Simulation summary

| Formula | Case | Method | Remark | Atomic s spin population ρs in the PAW sphere [electrons] | l = 1 projected spin population in the atom's PAW augmentation sphere [electrons] | d-projected spin population within the atomic PAW sphere [electrons] |
|---|---|---|---|---|---|---|
| amorphous InGaZnO4 | Ga atom (neighbours O at 1.81, 1.81, 1.86 and 1.88 Å; nearest metal Ga at 2.85 Å; 2.46 Å from the defect) at interstitial H (charge 0; as H on metal; nearest metals Zn at 2.0 Å, Ga at 2.5 Å, Zn at 2.6 Å, Ga at 2.8 Å and Ga at 3.2 Å) | r2SCAN meta-GGA | a learned potential made the glass; the structure isn't a minimum in HSE06; this form is never the stable one in HSE06 | -0.003 | -0.003 | 0.003 |